Within detailed balance with unit sticking on rev-vdW-DF2, Al(N(CH3)2)(CH3)2* on Al/Sc-terminated Al3Sc(111) (remark: this method missed its lab check on binding energies) is found to have a log10 of the desorption rate constant in s⁻¹ (200 °C) of 2.5, a log10 of the desorption rate constant in s⁻¹ (300 °C) of 5.4 and a log10 of the desorption rate constant in s⁻¹ (400 °C) of 7.4.

An In atom (with a share of the trapped electrons; neighbours O at 2.08, 2.11, 2.12 and 2.63 Å; nearest metal In at 2.68 Å; 3.21 Å from the defect) at interstitial H (charge -1; as a hydroxyl; nearest metals Ga at 2.5 Å, Zn at 2.7 Å, In at 3.0 Å, In at 3.2 Å and Zn at 3.6 Å) in amorphous InGaZnO4 was studied in HSE06 ΔSCF on r2SCAN geometries (remark: not checked against measurements; a learned potential made the glass; metals trap two of the electrons, and in HSE06 such forms are almost never as stable as charge +1; includes a lasting rearrangement of the glass; without the cell's charged background, about 0.2 eV higher per unit of positive charge), where its core-level In 3d binding-energy shift (relative to its element's mean in the defect-free film) equals -0.44 eV.

the gas-phase formation of Sc(SiH3)Br2 and HBr from ScBr3 and SiH4 by silylation was studied in ωB97X-D3(BJ), where its Sc-Br distance (reacting bond in the first reactant) equals 2.41 Å, its Sc-Br Mayer bond order (reacting bond in the first reactant) equals 1.12, its Hirshfeld charge on the Sc in the first reactant equals 0.59 e, its H-Si distance (reacting bond in the second reactant) equals 1.48 Å and its H-Si Mayer bond order (reacting bond in the second reactant) equals 0.96.

Ti on Si's site in 4H-SiC [P63mc] (4H polytype, quasi-cubic (k) Si site, neutral, 1e20 defects/cm³) was studied in r2SCAN + T-matrix and Boltzmann transport (remark: this method missed its lab check), where its mean phonon-defect scattering rate (2 THz) equals 0.20 ns⁻¹, its mean phonon-defect scattering rate (3 THz) equals 1.2 ns⁻¹, its mean phonon-defect scattering rate (4 THz) equals 5.1 ns⁻¹, its mean phonon-defect scattering rate (6 THz) equals 130 ns⁻¹, its mean phonon-defect scattering rate (8 THz) equals 120 ns⁻¹ and its mean phonon-defect scattering rate (12 THz) equals 55 ns⁻¹.

Within transition-state theory on rev-vdW-DF2//r2SCAN+rVV10, the reaction O-H* + Hf(OtBu)4 → O-Hf(OtBu)3* + tBuOH (Hf(OtBu)4 = tetrakis(tert-butoxo)hafnium) at a full inhibitor layer of bis(dimethylamino)dimethylsilane (bound by SiMe2(NMe2)2 + H* → SiC4H12N* + C2H7N; 2.1 per nm²), less one molecule per cell, on amorphous SiO2 with 4.1 OH per nm² (1.45 nm² cell, gas at 10 Pa) (remark: not checked against measurements; one patch of a glass that a learned potential made; the reference layer relaxed to a lower form; the slab has a lower form; with estimated vibrations) is found to have a log10 of the reverse rate constant in s⁻¹ (250 °C) of 10.1 and a log10 of the reaction probability per collision (250 °C) of -7.6.

Ag-site Ir at the (111) ISF in cubic silver [Fm-3m] was studied in r2SCAN (VASP), where its Bader charge of Ir (on the site nearest the fault plane) equals -0.5 e, its shortest Ir-Ag distance (on the site nearest the fault plane) equals 2.864 Å, its displacement of Ir off its site (on the site nearest the fault plane) equals 0.01 Å, its Bader charge of Ir (far from the fault) equals -0.5 e, its shortest Ir-Ag distance (far from the fault) equals 2.864 Å and its displacement of Ir off its site (far from the fault) equals 0.00 Å.

Au dissolved interstitially in a-Si:H with 10% H (Fermi level at the middle of the band gap) was studied in HSE06 on r2SCAN geometries (remark: not checked against measurements; a learned potential made the glass; no lower charge was tried), where its most stable charge state equals -1 e.

the reaction Zn(C2H5)(dmap)* → Zn(dmap)* + C2H5* on Cu(111) (dmap: 1-dimethylamino-2-propoxide) was studied in RPBE//rev-vdW-DF2 (remark: this method puts whole depositions too far uphill), where its reaction energy (each species adsorbed separately) equals 0.08 eV.

the aqueous conversion of [Zn(C2H4NO2)(H2O)4]⁺ (octahedral, singlet, ligand bound by 1 amine N and 1 carboxyl O) to [Zn(C2H4NO2)(H2O)2]⁺ (tetrahedral, singlet, ligand bound by 1 amine N and 1 carboxyl O) (balanced by liquid water; ligand, in any protonation state: glycinate) was studied in r2SCAN-D4/SMD//B3LYP-D4 with no outer waters (remark: not checked against measurements), where its standard Gibbs energy change at 25 °C equals 24.6 kJ/mol.

A substitutional osmium impurity at the zirconium site (Os_{Zr}) in m-zirconia (total magnetic moment 1 μB for q = +3 and 2 μB for q = +2) was studied in HSE06 hybrid DFT, where its mass-weighted displacement ΔQ between the charge states (+3/+2) equals 1.96 amu^½ Å and its largest displacement of an atom between the charge states (+3/+2) equals 0.12 Å.

the gas-phase dissociation Ga(NEt2)3⁺ → Ga(NEt2)2⁺ + NEt2 was studied in ωB97M-V//ωB97X-D3(BJ) (remark: not checked against measurements), where its dissociation energy at 0 K equals 1.85 eV.

Within r2SCAN meta-GGA, an O vacancy near the interface of amorphous ZrO2 on amorphous Al2O3 (3.0 Å into the amorphous Al2O3 from interface 1, at a site bonded to 3 Al) (remark: one site in one model; a metastable level in HSE06; the glass itself may hold the carrier; the same calculation in HSE06 missed its lab check) is found to have a transition level above valence band of amorphous ZrO2 (+1/0) of 3.21 eV.

Within optB88-vdW//r2SCAN+rVV10, the reaction SiMe2(nOct)(NMe2) → C12H28NSi* + H* (by C-H scission; SiMe2(nOct)(NMe2) = (dimethylamino)dimethyl(octyl)silane) on clean (110) facet of W (1.48 nm² supercell) (remark: not checked against measurements) is found to have a reaction energy (from the separated reactants to the adsorbed products, with the surface annealed) of -2.69 eV.

Within scalar-relativistic Hartree-Fock, an isolated pair of neutral Be and Xe atoms (lowest electronic state found, relative to the separate atoms) (remark: not checked against measurements) is found to have an interaction energy (2.6 Å apart) of 1.040 eV, an interaction energy (2.8 Å apart) of 0.713 eV, an interaction energy (3 Å apart) of 0.481 eV, an interaction energy (3.25 Å apart) of 0.286 eV, an interaction energy (3.5 Å apart) of 0.166 eV and an interaction energy (3.75 Å apart) of 0.095 eV.

Within ωB97M-V/C-PCM//B3LYP-D4, the Si–Si bond-breaking reaction of NH4⁺/F⁻ with Si(OH)3-SiH3, a cluster model for silicon, in water (microsolvated by 3 additional H2O, c(preassociated etchant) = 1 mol/L, associative path) (remark: this method missed its lab check) is found to have a Gibbs energy barrier at 25 °C (largest rise from the reactants or any minimum reached first) of 48.6 kJ/mol and a log10 of the Eyring rate per bond in s⁻¹ (25 °C, 1 mol/L of preassociated etchant) of 4.3.

Within r2SCAN with half a core hole, an O atom (neighbours Zn at 1.92 Å (which has 4 O), In at 2.03 Å (6 O), In at 2.13 Å (6 O); 3.4 Å from the defect) at an O vacancy (charge 0; the missing O was bonded to 2 In and 2 Zn; nearest metals In at 1.3 Å, In at 1.8 Å, Zn at 2.3 Å, Zn at 2.7 Å and Ga at 3.5 Å) in amorphous In-Ga-Zn-O (In:Ga:Zn = 2:1:1) (spectral broadening 1 eV, measured ZnO peak used as the energy calibration standard) (remark: not checked against measurements; a learned potential made the glass; includes a lasting rearrangement of the glass) is found to have a peak cross-section of the O K-edge absorption (1st of 3 peaks) of 1.02 Mb, a peak cross-section of the O K-edge absorption (2nd of 3 peaks) of 1.06 Mb and a peak cross-section of the O K-edge absorption (3rd of 3 peaks) of 0.44 Mb.

the reactant complex of the gas-phase insertion ZrCl4 + SiCl2 → Zr(SiCl3)Cl3 (singlet) was studied in PBE0-D3(BJ)//ωB97X-D3(BJ) (remark: not checked against measurements), where its enthalpy at 298 K relative to the separated reactants equals -69.8 kJ/mol.

free-standing monolayer phosphorene with an Ag adatom was studied in rev-vdW-DF2 (remark: not checked against measurements), where its formation energy when neutral (from fcc Ag) equals 1.42 eV.

t-phase (P42/nmc) HfO2 with Gd and Ti dopants on 12.5% and 6.25% of the cation sites and compensating vacancies on 3.12% of the O sublattice (zero stress, one Hf26Gd4Ti2O62 special quasirandom structure (SQS)) was studied in HSE06 hybrid DFT (remark: the same calculation in r2SCAN+rVV10 missed its lab check; the tetragonal cell is distorted, and is tetragonal only on average; nearer to cubic than to tetragonal), where its mean static permittivity (at fixed strain) equals 23.2, its lowest principal static permittivity (at fixed strain) equals 20.0, its middle principal static permittivity (at fixed strain) equals 24.6 and its highest principal static permittivity (at fixed strain) equals 25.1.

Within HSE06 (relaxed in HSE06), an O vacancy in amorphous In-Ga-Zn oxide (In:Ga:Zn = 2:1:2) (27 sampled sites that can trap electrons, Fermi level at the conduction band minimum) (remark: a learned potential made the glass; not checked against measurements) is found to have a share of sites whose stable charge is +2 of 78 % and a share of sites whose stable charge is 0 of 22 %.

Within CCSD(T)//PBE0-D3(BJ), the gas-phase reaction WHBr4 → WBr3 + HBr (remark: not checked against measurements) is found to have a reaction enthalpy at 298 K of 136.3 kJ/mol.

Al–ligand bond cleavage on Al-terminated γ-TiAl(110) (Al(CH3CH(CH2)CH3)2I* → Al(CH3CH(CH2)CH3)I* + CH3CH(CH2)CH3*) was studied in rev-vdW-DF2 (remark: this method puts whole depositions too far uphill), where its reaction energy (each species adsorbed separately) equals -0.17 eV.

An O atom (bonded to 2 In and 2 Zn at 1.92 to 2.48 Å) in amorphous In-Ga-Zn-O (In:Ga:Zn = 2:1:3) (quenched, defect-free, sample ID 2) was studied in r2SCAN with semicore states (remark: such values missed their lab check; a learned potential made the glass), where its quadrupole coupling C_Q of ¹⁷O equals 3.45 MHz.

Within ωB97X-D3(BJ), gaseous ZrF3(OH) (name: trifluoro(hydroxo)zirconium) is found to have a Hirshfeld charge on the Zr atom of 1.01 e, a Hirshfeld charge on each F atom of -0.28 e and a Hirshfeld charge on the hydroxo ligand of -0.18 e.